DFT results

With rev-vdW-DF2//r²SCAN+rVV10, we obtain for HfCl4 adsorbed on a full inhibitor layer of 3-hexyne (bound by hexyne → C6H9* + ½ H2; 3.4 per nm²) on clean Co(0001) (in-plane cell area 1.47 nm²) (remark: not checked against measurements) a molecular adsorption energy, E(surface + molecule) − E(surface) − E(molecule) of -0.36 eV.

With r²SCAN+rVV10, we obtain for Mo(CO)6 adsorbed on a full inhibitor layer of methanesulfonic acid (bound by MeSO3H → CH3SO3* + ½ H2; 6.1 per nm²) on clean W(110) (in-plane cell area 1.48 nm²) (remark: not checked against measurements) a molecular adsorption energy, E(surface + molecule) − E(surface) − E(molecule) of -0.37 eV.

With r²SCAN+rVV10, we obtain for MoO2Cl2 adsorbed on a full inhibitor layer of (dimethylamino)trimethylsilane (bound by SiMe3(NMe2) + H* → SiC3H9* + C2H7N; 2.8 per nm²) on amorphous SiO2 with 4.1 OH per 100 Å² of surface (in-plane cell area 1.45 nm²) (remark: not checked against measurements; one patch of a glass that a learned potential made; the slab has a lower form) a molecular adsorption energy, E(surface + molecule) − E(surface) − E(molecule) of -0.44 eV.

With ωB97M-V//r²SCAN+rVV10, we obtain for pyridine adsorbed on 2×1-reconstructed Si(100) with both atoms of each dimer terminated by one H apiece (in-plane cell area 1.18 nm²) (remark: not checked against measurements) a molecular adsorption energy, E(surface + molecule) − E(surface) − E(molecule) of -0.36 eV.

With optB88-vdW//r²SCAN+rVV10, we obtain for dicarbonyl(cyclopentadienyl)(ethyl)ruthenium adsorbed on hydroxylated m-ZrO2(-111) with 4.5 bridging OH/nm² (in-plane cell area 1.33 nm²) (remark: not checked against measurements) a molecular adsorption energy, E(surface + molecule) − E(surface) − E(molecule) of -0.95 eV.

Calculations on tricarbonyl(trimethylenemethane)ruthenium adsorbed on a full inhibitor layer of trimethoxy(propyl)silane (bound by Si(nPr)(OMe)3 → SiC5H13O2* + CH3O*; 1.7 per nm²), less one molecule per cell, on bare (100) face of TiN (in-plane cell area 1.78 nm²) with optB88-vdW//r²SCAN+rVV10 (remark: not checked against measurements) yield a molecular adsorption energy, E(surface + molecule) − E(surface) − E(molecule) of -1.53 eV.

Calculations on HCOOH adsorbed on amorphous Si3N4 with surface densities of 4.3 NH2 and 4.3 NH per nm² (in-plane cell area 1.16 nm²) with HSE06-D3(BJ)//r²SCAN+rVV10 (remark: not checked against measurements; one patch of a glass that a learned potential made; the slab has a lower form) yield a molecular adsorption energy, E(surface + molecule) − E(surface) − E(molecule) of -1.04 eV.

Calculations on (cyclopentadienyl)tris(dimethylamido)hafnium adsorbed on a full inhibitor layer of isopropanol (bound by iPrOH + OH* → C3H7O* + H2O; 5.0 per nm²) on amorphous HfO2 with 6.7 OH per 100 Å² of surface (in-plane cell area 1.19 nm²) with rev-vdW-DF2//r²SCAN+rVV10 (remark: not checked against measurements; one patch of a glass that a learned potential made) yield a molecular adsorption energy, E(surface + molecule) − E(surface) − E(molecule) of -0.69 eV.

Calculations on dichlorobis(cyclopentadienyl)hafnium adsorbed on a full inhibitor layer of bis(dimethylamino)dimethylsilane (bound by SiMe2(NMe2)2 → SiC6H17N2* + ½ H2; 1.9 per nm²), less one molecule per cell, on clean Ru(0001) (in-plane cell area 1.57 nm²) with optB88-vdW//r²SCAN+rVV10 (remark: not checked against measurements) yield a molecular adsorption energy, E(surface + molecule) − E(surface) − E(molecule) of -1.32 eV.

Calculations on tetraisopropoxohafnium adsorbed on clean Mo(110) (in-plane cell area 1.54 nm²) with optB88-vdW//r²SCAN+rVV10 (remark: not checked against measurements) yield a molecular adsorption energy, E(surface + molecule) − E(surface) − E(molecule) of -3.37 eV.

With r²SCAN+rVV10, we obtain for MoO2Cl2 adsorbed on a full inhibitor layer of HCOOH (bound by HCOOH + OH* → CHO2* + H2O; 4.5 per nm²), less one molecule per cell, on amorphous Al2O3 with 7.2 OH per nm² (1.11 nm² cell) (remark: not checked against measurements; one patch of a glass that a learned potential made; the slab has a lower form) a molecular adsorption energy, E(surface + molecule) − E(surface) − E(molecule) of -0.91 eV.

With rev-vdW-DF2//r²SCAN+rVV10, we obtain for butanoic acid adsorbed on clean Cu(111) (in-plane cell area 0.88 nm²) (remark: this method missed its lab check on desorption) a molecular adsorption energy, E(surface + molecule) − E(surface) − E(molecule) of -0.58 eV.

Calculations on tricarbonyl(trimethylenemethane)ruthenium adsorbed on a full inhibitor layer of bis(dimethylamino)dimethylsilane (bound by SiMe2(NMe2)2 + H* → SiC4H12N* + C2H7N; 3.1 per nm²), less one molecule per cell, on amorphous Ta2O5 with 4.7 OH per nm² (1.27 nm² cell) with HSE06-D3(BJ)//r²SCAN+rVV10 (remark: not checked against measurements; one patch of a glass that a learned potential made; the slab has a lower form) yield a molecular adsorption energy, E(surface + molecule) − E(surface) − E(molecule) of -0.56 eV.

With optB88-vdW//r²SCAN+rVV10, we obtain for tetrakis(dimethylamido)hafnium adsorbed on a full inhibitor layer of trimethoxy(propyl)silane (bound by Si(nPr)(OMe)3 + H* → SiC5H13O2* + CH4O; 2.0 per nm²) on amorphous WO3, OH coverage 4.1 nm⁻² (native WOx model) (in-plane cell area 1.46 nm²) (remark: not checked against measurements; its electronic state is in doubt; may be too low, as electrons probably enter the slab's coarsely sampled conduction band; one patch of a glass that a learned potential made; the adsorbed precursor has a lower state, perhaps behind a barrier) a molecular adsorption energy, E(surface + molecule) − E(surface) − E(molecule) of -0.81 eV.

Calculations on tricarbonyl(trimethylenemethane)ruthenium adsorbed on a full inhibitor layer of 3-hexyne (bound by hexyne + H* → C6H11*; 2.7 per nm²), less one molecule per cell, on Mo native oxide, modeled as a-MoO3 with 4.1 OH/nm² (in-plane cell area 1.46 nm²) with HSE06-D3(BJ)//r²SCAN+rVV10 (remark: not checked against measurements; one patch of a glass that a learned potential made) yield a molecular adsorption energy, E(surface + molecule) − E(surface) − E(molecule) of -0.82 eV.

With optB88-vdW//r²SCAN+rVV10, we obtain for tricarbonyl(trimethylenemethane)ruthenium adsorbed on a full inhibitor layer of butylphosphonic acid (bound by BuPO3H2 + OH* → PC4H10O3* + H2O; 3.4 per nm²) on amorphous TiO2 with 4.1 OH per 100 Å² of surface (in-plane cell area 1.46 nm²) (remark: not checked against measurements; one patch of a glass that a learned potential made) a molecular adsorption energy, E(surface + molecule) − E(surface) − E(molecule) of -0.95 eV.